Ba₂CeWS₆ (P4/mmm, no. 123) | GGA-PBE (remark: doubtful) | density of states N(E) averaged over approximately E_F ± 0.2 eV: 0.478 states/eV per atom